Computed values

| formula | system | theory | d_min(C-Ru) [angstrom] | q_Bader(C solute) [e] | additional expansion perpendicular to the boundary plane vs. the clean boundary [angstrom] |
|---|---|---|---|---|---|
| C solute at the (20-21)[1-210] STGB in hcp Ru | interstitial, 4.18 solute atoms per nm² | r²SCAN | 2.05 | -0.81 | 0.17 |